* Cu12Sn3Sb (Fmm2), in the Ag12Sn3Sb lattice: SOGGA near-Fermi-level density of states (DOS, window half-width ≈ 0.4 eV) 0.315 states/eV per atom
* Nb3Co8Zn (P3m1): HISS (remark: doubtful: it relaxed to a cell whose proportions differ from the given one's by over 8%) near-Fermi-level density of states (DOS, window half-width ≈ 0.4 eV) 0.361 states/eV per atom, spin polarization around the Fermi energy 3.96 %, maximum spin magnetic moment on a single atom 2.138 μ_B
* Ti5Au7 (C2/m): TM near-Fermi-level density of states (DOS, window half-width ≈ 0.4 eV) 0.841 states/eV per atom, spin polarization around the Fermi energy 4.54 %, maximum spin magnetic moment on a single atom 0.689 μ_B
* ordered NbMoS3.5Se0.5 (P3m1): rev-vdW-DF2 near-Fermi-level density of states (DOS, window half-width ≈ 0.4 eV) 0.383 states/eV per atom
* Mg4NiRhPt2Sb4 (I222): HISS near-Fermi-level density of states (DOS, window half-width ≈ 0.4 eV) 0.356 states/eV per atom
* Ag4Co3IrTe8 (R-3m), biaxial ε∥ = -2%, (0001) plane: r²SCAN near-Fermi-level density of states (DOS, window half-width ≈ 0.4 eV) 0.348 states/eV per atom, E_strain 7.470 meV per atom, average in-plane normal stress (+ tensile, − compressive) -2.276 GPa
* La2RhPdB2N2 (C222): PBEsol (remark: doubtful: it relaxed to a cell whose proportions differ from the given one's by over 8%) near-Fermi-level density of states (DOS, window half-width ≈ 0.4 eV) 0.307 states/eV per atom, ΔE vs. P-4m2 order -4.518 meV per atom
* Y2Ru6Al3B (P-6m2): LDA near-Fermi-level density of states (DOS, window half-width ≈ 0.4 eV) 1.055 states/eV per atom